With r²SCAN+rVV10, we obtain for BaSrOTe [P4/nmm] a ΔH_f of -2.53 eV per atom.

With r²SCAN, we obtain for the Ca-Y-Ga compound Ca₅YGa₆ [Immm, No. 71] a ΔH_f of -0.51 eV per atom.

With r²SCAN, we obtain for the Sc-Ag-Al compound ScAgAl [P6̄m2, No. 187] a ΔH_f of -0.39 eV per atom.

Calculations on Sb₃O₆TeCl [Cm, No. 8] with r²SCAN+rVV10 yield a ΔH_f of -1.31 eV per atom.

With r²SCAN+rVV10, we obtain for Rb₄Np₃SbTe₈ [R3̄m, No. 166] a ΔH_f of -1.22 eV per atom.

Calculations on Gd2W3O12 [Pba2] with r²SCAN yield a ΔH_f of -2.81 eV per atom. When Gd2W3O12 (C2/c) is measured, the formation enthalpy is -4607 kJ/mol (298 K).

With r²SCAN, we obtain for the calcium platinum gallium germanide Ca₂Pt₂GaGe₃ [Cm, No. 8] a ΔH_f of -0.76 eV per atom.

Calculations on Sn₄GeS₆ [Cc, No. 9] with r²SCAN+rVV10 yield a ΔH_f of -0.38 eV per atom.

Calculations on the chromium tin selenide CrSn₄Se₈ [R3̄m, No. 166] with r²SCAN+rVV10 yield a ΔH_f of -0.48 eV per atom.

With r²SCAN, we obtain for the Sc-Pt compound ScPt₅ [Cmmm, No. 65] a ΔH_f of -0.75 eV per atom.

Calculations on the lanthanum copper sulfide LaCu₃S₃ [R3̄, No. 148] with r²SCAN yield a ΔH_f of -1.03 eV per atom.

Calculations on Li3Tl3PdO8 [R-3m] with r²SCAN yield a ΔH_f of -1.13 eV per atom.

Calculations on BaMg3Pd2 [Cmcm] with r²SCAN yield a ΔH_f of -0.47 eV per atom.

With r²SCAN, we obtain for the radium ytterbium tantalum oxide Ra₂YbTaO₆ [Fm3̄m, No. 225] a ΔH_f of -3.31 eV per atom.

With r²SCAN, we obtain for the Sc-Ru-Pd compound Sc₆RuPd₅ [Cmmm, No. 65] a ΔH_f of -0.88 eV per atom.

With r²SCAN, we obtain for the strontium rhodium tin arsenide SrRh₂SnAs [P4/nmm, No. 129] a ΔH_f of -0.77 eV per atom.

With r²SCAN, we obtain for the zirconium cobalt arsenide Zr₃Co₄As₄ [Pm, No. 6] a ΔH_f of -0.69 eV per atom.

With r²SCAN, we obtain for the hafnium copper phosphide Hf₄CuP [P4/mcc, No. 124] a ΔH_f of -0.57 eV per atom.

Calculations on the cesium rubidium hafnium bromide CsRb₂HfBr₈ [P2/m, No. 10] with r²SCAN+rVV10 yield a ΔH_f of -1.72 eV per atom.

Calculations on Sr2Pd4In3Sn [P-4m2] with r²SCAN yield a ΔH_f of -0.69 eV per atom.

With r²SCAN+rVV10, we obtain for CsCuCdS2 [Cmme] a ΔH_f of -0.88 eV per atom.

Calculations on the Hf-V compound HfV₂ [I4₁22, No. 98] with r²SCAN yield a ΔH_f of 0.03 eV per atom.

Calculations on the scandium manganese iron germanide ScMnFeGe₂ [I4̄m2, No. 119] with r²SCAN yield a ΔH_f of -0.42 eV per atom.

With r²SCAN+rVV10, we obtain for CsBaVTe4 [P21/m] a ΔH_f of -1.09 eV per atom.